- NaLi₃B₂F₁₀ (C2/m), +1% biaxial strain parallel to (001), zero out-of-plane strain: r²SCAN (remark: without LO-TO splitting) top zone-centre optical mode 1089 1/cm